Simulation summary

aqueous etch step in which H2O cleaves the Si-Si bond of Si(GeH₃)(SiH₃)(OH)-SiH₃ (cluster model of SiGe), 3 further explicit waters, in pure water, an alternative to the lowest path found, associative path by ωB97M-V/SMD//B3LYP-D4 (remark: this method missed its lab check) → Gibbs free energy barrier at 25 °C (largest rise from the reactants or any preceding minimum) 108.3 kJ/mol
CH₂CHC(O)CHCHCHC adsorbed on the Ni(111) surface by optB88-vdW//rev-vdW-DF2 (remark: the same calculation in rev-vdW-DF2 missed its lab check; close to its periodic image, so may depend on the cell's size) → energy of formation from CH₄(g), H₂O(g) and H₂(g) 7.10 eV
otherwise chlorine-terminated Si(001)-2×1 surface, reaction SiHCl3(g) → SiCl3* + H* (dissociative adsorption) at the two atoms of one dimer (bare Si and bare Si), 2.36 nm² cell by r2SCAN+rVV10 → length of the new Si-Si bond in the product 2.35 Å, final length of the H-Si bond formed in the reaction 1.49 Å
gas-phase release of a singly charged oxygen cation from AsO₂H⁺ to form As(O)H by ωB97M-V//ωB97X-D3(BJ) (remark: not checked against measurements) → dissociation energy D_0 5.90 eV
amorphous SiO₂ with 4.1 OH/nm², bis(2,4-dimethylpentadienyl)ruthenium adsorbed on a full inhibitor layer of (dimethylamino)trimethylsilane (bound by SiMe3(NMe2) + H* → SiC3H9* + C2H7N; 2.8 per nm²), 1.45 nm² cell, gas at 10 Pa by transition-state theory on rev-vdW-DF2//r2SCAN+rVV10 (remark: not checked against measurements; one patch of a glass that a learned potential made; the slab has a lower form; with estimated vibrations) → log10(equilibrium coverage) of the molecularly adsorbed species at 250 °C, as a fraction of sites and with reactions neglected -10.9
an isolated pair of neutral P and Pt atoms, lowest electronic state found, head-on collision, by centre-of-mass energy by scalar-relativistic Hartree-Fock (remark: not checked against measurements) → r_min(E = 300 eV) 0.823 Å, r_min(E = 1000 eV) 0.585 Å, r_min(E = 3000 eV) 0.4106 Å
reaction Mo((CH3)3CN)2(N(CH3)2)2* + O* → Mo((CH3)3CN)2(CH3NCH2)(N(CH3)2)* + OH* on Mo(110) precovered with 4.6 O per nm², 1.75 nm² cell by rev-vdW-DF2 (remark: this method missed its lab check on clean surfaces' barriers; the clean surface's cell may differ in width) → transition-state destabilization relative to the clean surface, both energies referenced to the gas (positive = less stable) 0.91 eV
amorphous Ta₂O₅ with 4.7 OH/nm², reaction O-H* + Hf(NMe2)4 → O-Hf(NMe2)3* + HNMe2 (Hf(NMe2)4 = tetrakis(dimethylamido)hafnium), 1.27 nm² cell by optB88-vdW//r2SCAN+rVV10 (remark: not checked against measurements; one patch of a glass that a learned potential made; the slab has a lower form) → energy change of reaction from isolated reactants to adsorbed products -2.70 eV, reaction energy from the separated reactants to the separated products -1.82 eV, by-product desorption energy 0.87 eV
gas-phase oxidative addition WCp2 + NH3 → WH(NH2)Cp2 by ωB97M-V//ωB97X-D3(BJ) (remark: this method missed its lab check on activation energies; strong spin-orbit coupling is left out) → ΔH‡ (298 K, singlet path, vs. separated reactants) 39.8 kJ/mol
the reaction MoH(NH2)Cp2* → Mo(NH2)Cp2* + H* on Mo/N-terminated β-Mo2N(001) by rev-vdW-DF2 (remark: this method missed its lab check) → reaction barrier measured from the adsorbed reactant 0.46 eV
amorphous HfO₂ with 6.7 OH/nm², reaction SiMe2(nBu)(NMe2) → SiMe2(nBu)* + NMe2* (SiMe2(nBu)(NMe2) = butyl(dimethylamino)dimethylsilane), 1.19 nm² cell, gas at 10 Pa by transition-state theory on ωB97M-V//r2SCAN+rVV10 (remark: r2SCAN+rVV10 missed its lab check on sticking probabilities; a lower path may exist; crowded by its periodic images; one patch of a glass that a learned potential made; the product can fall back, so it assumes a further step that takes 1 s; with estimated vibrations) → log10 of the site-normalized net reaction rate in s⁻¹ at 150 °C, with competing channels neglected -22.0, log10 of the site-normalized net reaction rate in s⁻¹ at 250 °C, with competing channels neglected -19.9, log10 of the site-normalized net reaction rate in s⁻¹ at 350 °C, with competing channels neglected -19.5, log10 of the site-normalized net reaction rate in s⁻¹ at 450 °C, with competing channels neglected -19.3
amorphous InGaZnO4 of low density (5.24 g/cm³), Ga atom (bonded to 4 O at 1.81 to 1.86 Å), defect-free, quenched sample 5 by HSE06 on r2SCAN geometries (remark: such values missed their lab check; a learned potential made the glass) → C_Q(⁷¹Ga) -15.0 MHz